Simulation summary

| Compound | Symmetry | System | Functional | Remark | Calculated largest energy gap near the Fermi level [eV] | Calculated HOMO-LUMO gap [eV] |
|---|---|---|---|---|---|---|
| Al₂FeBiO₆ | R3 | neutral oxygen vacancy (4-fold site), simulation box of 40 atoms | optB88-vdW | not the ground state | 0.776 | 0.000 |